DFT results

crystal	case	functional	remark	In 1s XPS binding energy shift (initial-state approximation) referenced to the mean of all In sites in the defect-free film [eV]	initial-state In 1s core-level shift (CLS) from the same atom's binding energy in the pristine structure [eV]
a-InGaZnO4 model prepared by cooling at 3 K/ps	In atom (bonded to 5 O; 3.50 Å from the defect) at an O vacancy holding one H (charge +1; as H on metal; the missing O was bonded to 1 In, 1 Ga and 2 Zn; nearest metals Ga at 1.9 Å, Zn at 2.1 Å, Zn at 2.5 Å, In at 2.6 Å and Ga at 3.5 Å)	r2SCAN	not checked against measurements; a learned potential made the glass; without the cell's charged background, about 0.2 eV higher per unit of positive charge; with the core hole its sign may differ	-0.04	0.10